Calculations on Th6Mg23 (Fm-3m) with r2SCAN yield a volume-normalized absorption cross section of a small nanosphere in water (400–700 nm) of 16 μm²/μm³ and a volume-normalized absorption cross section of a small nanosphere in water (700–1350 nm) of 2.6 μm²/μm³.
With r2SCAN, we obtain for La2Pd2Ag3 (C2/m) a volume-normalized absorption cross section of a small nanosphere in water (400–700 nm) of 20 μm²/μm³ and a volume-normalized absorption cross section of a small nanosphere in water (700–1350 nm) of 6.6 μm²/μm³.
Calculations on LaScPt2Ga2 intermetallic (P-3m1, trigonal) with r2SCAN yield a volume-normalized absorption cross section of a small nanosphere in water (400–700 nm) of 19 μm²/μm³ and a volume-normalized absorption cross section of a small nanosphere in water (700–1350 nm) of 7.0 μm²/μm³.
Calculations on calcium copper arsenide (CaCuAs2) (Pnma, orthorhombic) with r2SCAN yield a volume-normalized absorption cross section of a small nanosphere in water (400–700 nm) of 12 μm²/μm³ and a volume-normalized absorption cross section of a small nanosphere in water (700–1350 nm) of 12 μm²/μm³.
Calculations on EuPtH6 (R-3m) with r2SCAN yield a volume-normalized absorption cross section of a small nanosphere in water (400–700 nm) of 2.4 μm²/μm³ and a volume-normalized absorption cross section of a small nanosphere in water (700–1350 nm) of 4.5 μm²/μm³.
With r2SCAN, we obtain for SrMn2Pt3 (P6/mmm) a volume-normalized absorption cross section of a small nanosphere in water (400–700 nm) of 17 μm²/μm³ and a volume-normalized absorption cross section of a small nanosphere in water (700–1350 nm) of 6.0 μm²/μm³.
With r2SCAN, we obtain for Sr3Mg2In3 intermetallic (Immm, orthorhombic) a volume-normalized absorption cross section of a small nanosphere in water (400–700 nm) of 20 μm²/μm³ and a volume-normalized absorption cross section of a small nanosphere in water (700–1350 nm) of 5.7 μm²/μm³.
Calculations on CaLaCuZn intermetallic (F-43m, cubic) with r2SCAN yield a volume-normalized absorption cross section of a small nanosphere in water (400–700 nm) of 28 μm²/μm³ and a volume-normalized absorption cross section of a small nanosphere in water (700–1350 nm) of 8.1 μm²/μm³.
Calculations on LaNiAgSn2 intermetallic (P4/nmm, tetragonal) with r2SCAN yield a volume-normalized absorption cross section of a small nanosphere in water (400–700 nm) of 18 μm²/μm³ and a volume-normalized absorption cross section of a small nanosphere in water (700–1350 nm) of 7.7 μm²/μm³.
Calculations on Nb4Zn intermetallic (Fmmm, orthorhombic) with r2SCAN yield a volume-normalized absorption cross section of a small nanosphere in water (400–700 nm) of 14 μm²/μm³ and a volume-normalized absorption cross section of a small nanosphere in water (700–1350 nm) of 3.8 μm²/μm³.
With r2SCAN, we obtain for magnesium platinum germanide (Mg5Pt4Ge) (P4/mmm, tetragonal) a volume-normalized absorption cross section of a small nanosphere in water (400–700 nm) of 19 μm²/μm³ and a volume-normalized absorption cross section of a small nanosphere in water (700–1350 nm) of 2.4 μm²/μm³.
Calculations on Hf2FeCo intermetallic (P4/mmm, tetragonal) with r2SCAN yield a volume-normalized absorption cross section of a small nanosphere in water (400–700 nm) of 11 μm²/μm³ and a volume-normalized absorption cross section of a small nanosphere in water (700–1350 nm) of 7.1 μm²/μm³.
With r2SCAN, we obtain for IrCu4Zn intermetallic (Cmmm, orthorhombic) a volume-normalized absorption cross section of a small nanosphere in water (400–700 nm) of 16 μm²/μm³ and a volume-normalized absorption cross section of a small nanosphere in water (700–1350 nm) of 4.8 μm²/μm³.
Calculations on Pd3PtBi2 (Immm) with r2SCAN yield a volume-normalized absorption cross section of a small nanosphere in water (400–700 nm) of 14 μm²/μm³ and a volume-normalized absorption cross section of a small nanosphere in water (700–1350 nm) of 3.6 μm²/μm³.
Calculations on titanium silicide (Ti2Si) (P63/mmc, hexagonal) with r2SCAN yield a volume-normalized absorption cross section of a small nanosphere in water (400–700 nm) of 14 μm²/μm³ and a volume-normalized absorption cross section of a small nanosphere in water (700–1350 nm) of 4.5 μm²/μm³.
Calculations on Fe2CoPt (P4/mmm) with r2SCAN yield a volume-normalized absorption cross section of a small nanosphere in water (400–700 nm) of 11 μm²/μm³ and a volume-normalized absorption cross section of a small nanosphere in water (700–1350 nm) of 3.2 μm²/μm³.